{"compound": "Pb2Cd2SnSe5", "space_group": "R-3m, #166", "system": "(11-20) face, d_slab = 8.4 Å", "method": "PBEsol", "VBM depth below vacuum [eV]": 4.60}
{"compound": "NiCu4Al2", "space_group": "R3m", "system": "Pd substituting for Cu (site 1 of 4), 25% Pd", "method": "r2SCAN", "unit cell dimension a [Å]": 2.709, "c-axis length [Å]": 42.31, "average of the 12 shortest interatomic distances from the doping site [Å]": 2.667, "volume change per atom [%]": 4.581}
{"compound": "Pd7Cu3", "space_group": "C2/m, #12", "system": "V_{Cu}^× defect (next to 2 Cu and 10 Pd), 30-atom cell, Pd-rich growth conditions", "method": "HSE06", "remark": "doubtful: it includes the strain energy of another functional's geometry", "E_form [eV]": 1.12}
{"compound": "ordered Ba0.75Ca0.25", "space_group": "C2/m, #12", "system": "Sr_{Ca} defect, 1 of 8 replaced", "method": "HSE06", "energy of substitution [eV]": -0.06}